DFT results

When tetragonal RuRh$_6$Pd (#123) is calculated with r²SCAN, the 11 component of the elastic stiffness tensor in Voigt notation is 431 GPa, the 12 component of the elastic stiffness tensor in Voigt notation is 201 GPa, the 13 component of the elastic stiffness tensor in Voigt notation is 195 GPa, the 33 component of the elastic stiffness tensor in Voigt notation is 426 GPa, the 44 component of the elastic stiffness tensor in Voigt notation is 179 GPa and the 66 component of the elastic stiffness tensor in Voigt notation is 203 GPa. When Pt2Cu2Zn7 (Imm2) is calculated with r²SCAN, the interband contribution to ε$_2$ at 3 eV is 12 and the interband contribution to ε$_2$ at 5 eV is 6.2. We ran HSE on CdTcO4Br (C2/m) and found that its computed band gap E$_g$ is 2.8 eV. We ran r²SCAN on Ba2In3Ge (Cm) and found that its interband contribution to ε$_2$ at 3 eV is 17 and its interband contribution to ε$_2$ at 5 eV is 4.6. When triclinic Sr$_6$Nb$_2$O$_{11}$ (#1) is calculated with r²SCAN, the 45 component of the elastic stiffness tensor in Voigt notation is 2.7 GPa, the 46 component of the elastic stiffness tensor in Voigt notation is -3.8 GPa and the 56 component of the elastic stiffness tensor in Voigt notation is -1.8 GPa. We ran r²SCAN on BaRhPdSn2 (P4/nmm) and found that its R(450 nm) is 47 %, its R(550 nm) is 54 %, its R(633 nm) is 61 % and its R(650 nm) is 62 %. We ran r²SCAN on orthorhombic LaCo$_3$ (#59) and found that its E$_f$ is 0.0 eV/atom. We ran r²SCAN on tetragonal Ba$_2$Ga$_5$Al$_3$ (#115) and found that its mean Bader atomic volume of barium is 26.3 Å³, its mean Bader atomic volume of gallium is 23.3 Å³ and its mean Bader atomic volume of aluminum is 19.6 Å³. When orthorhombic MgRhCu (#74) is calculated with r²SCAN, the Fermi-level DOS projected onto Rh 4d orbitals (per eV per Rh atom) is 1.23 and the Fermi-level DOS projected onto Cu 3d orbitals (per eV per Cu atom) is 0.25. We ran r2SCAN+rVV10 on hexagonal ScTe (#187) and found that its mean Bader atomic volume of scandium is 13.7 Å³ and its mean Bader atomic volume of tellurium is 36.9 Å³. We ran HSE on Sn6Te5Se (C2/m) and found that its computed band gap E$_g$ is 0.0 eV. We ran HSE on C11H10N2O5 (P-1) and found that its computed band gap E$_g$ is 3.5 eV. We ran r2SCAN+rVV10 on Fr2LiNbS4 (P-1) and found that its E$_f$ is -1.4 eV/atom. When monoclinic Sr$_2$CaAl$_2$Sb$_4$ (#12) is calculated with r2SCAN+rVV10, the real permittivity ε′ at 633 nm is 15 and the Im(ε) at 633 nm is 8.5. When tetragonal Sr$_2$Cu$_4$Ga$_3$Sn (#115) is calculated with r²SCAN, the closest Cu–Ga contact distance is 2.46 Å, the closest Cu–Sn contact distance is 2.63 Å and the closest Sr–Cu contact distance is 3.30 Å. We ran r²SCAN on Zr6AuTe2 (P-62m) and found that its atomic volume is 22 Å³/atom. We ran r²SCAN on orthorhombic Sr$_2$InGeS$_5$ (#36) and found that its bulk modulus K is 48 GPa. When orthorhombic FeSbTe (#31) is calculated with r²SCAN, the mean Bader atomic volume of iron is 12.8 Å³, the mean Bader atomic volume of antimony is 24.6 Å³ and the mean Bader atomic volume of tellurium is 26.7 Å³. We ran r²SCAN on orthorhombic TiNiIrPt (#47) and found that its magnetic moment at the Ti site is -0.11 Bohr magnetons, its magnetic moment at the Ni site is 0.59 Bohr magnetons, its magnetic moment at the Ir site is 0.20 Bohr magnetons and its magnetic moment at the Pt site is 0.13 Bohr magnetons. We ran r2SCAN+rVV10 on monoclinic K$_2$Li$_2$ThSe$_4$ (#12) and found that its mean energy of the filled selenium 4p states measured from the valence band edge is -1.16 eV. When cubic Y$_2$PtAg (#225) is calculated with r²SCAN, the R(450 nm) is 25 %, the R(550 nm) is 29 %, the R(633 nm) is 58 % and the R(650 nm) is 65 %. When monoclinic Ca$_2$AgGa$_2$ (#12) is calculated with r²SCAN, the 11 component of the elastic stiffness tensor in Voigt notation is 71.8 GPa, the 12 component of the elastic stiffness tensor in Voigt notation is 38.4 GPa, the 13 component of the elastic stiffness tensor in Voigt notation is 36.2 GPa, the 22 component of the elastic stiffness tensor in Voigt notation is 89.3 GPa, the 23 component of the elastic stiffness tensor in Voigt notation is 28.5 GPa and the 33 component of the elastic stiffness tensor in Voigt notation is 76.4 GPa. When trigonal SrRhAtO$_6$ (#149) is calculated with HSE, the computed band gap E$_g$ is 1.5 eV. When monoclinic Ag(VO)$_2$(PO$_4$)$_2$ (#14) is calculated with r2SCAN+U, the closest P–O contact distance is 1.51 Å, the closest V–O contact distance is 1.59 Å and the closest Ag–O contact distance is 2.26 Å.